Simulation summary

DFT-r2SCAN predicts that CaAgO₂ in C2/m, No. 12 has a reflectance (450 nm) of 28 %, a reflectance (550 nm) of 35 %, a reflectance (633 nm) of 44 % and a reflectance (650 nm) of 44 %.